Calculated properties

Crystal & Symmetry & Theory & Result \\
\hline
Y$_{3}$CmZr$_{4}$O$_{14}$ & R$\bar{3}$m, No. 166 & HSE & computed E$_{gap}$ 3.95 eV \\
ZrAgAuZn & F$\bar{4}$3m, No. 216 & r²SCAN & small-sphere absorption in water over the 400–700 nm range 16 μm²/μm³; small-sphere absorption in water over the 700–1350 nm range 5.7 μm²/μm³ \\
HfTi2C3 & P-3m1 & r²SCAN & atomic volume 10.9 Å^3/atom \\
Ba4Ti2IrO10 & Cmce & r²SCAN & 5p orbital population per Ba atom (occupied states) 5.9; Ba 5p-band center vs. VBM (occupied states) -12.07 eV; 3d orbital population per Ti atom (occupied states) 2.0; Ti 3d-band center vs. VBM (occupied states) -4.17 eV; 5d orbital population per Ir atom (occupied states) 6.7; Ir 5d-band center vs. VBM (occupied states) -3.72 eV \\
Ga3Bi2 & R-3c & r2SCAN+rVV10 & 4s orbital population per Ga atom (occupied states) 1.4; gallium 4s band centre (filled states only, Fermi level at zero) -5.43 eV; 4p orbital population per Ga atom (occupied states) 1.7; 6s orbital population per Bi atom (occupied states) 1.7; bismuth 6s band centre (filled states only, Fermi level at zero) -10.94 eV; 6p orbital population per Bi atom (occupied states) 3.0 \\
Ir3Zn5 & Cmmm & r²SCAN & ε$_{2}$ at 0.5 eV excluding the intraband (Drude) term 102; ε$_{2}$ at 0.75 eV excluding the intraband (Drude) term 45; ε$_{2}$ at 1 eV excluding the intraband (Drude) term 30; ε$_{2}$ at 1.25 eV excluding the intraband (Drude) term 23; ε$_{2}$ at 1.5 eV excluding the intraband (Drude) term 18; ε$_{2}$ at 2 eV excluding the intraband (Drude) term 19 \\
Fe$_{5}$RhPt$_{4}$ & Pmmm, No. 47 & r²SCAN & d(log moment)/d(log volume) 0.44; bulk modulus of elasticity 215 GPa \\
K$_{2}$Pt(CN)$_{4}$Cl$_{2}$ & P2$_{1}$/c, No. 14 & r²SCAN & elastic stiffness C44 6.1 GPa; elastic stiffness C55 10.9 GPa; elastic stiffness C66 8.8 GPa; elastic stiffness C15 -3.0 GPa; elastic stiffness C25 1.8 GPa; elastic stiffness C35 5.0 GPa \\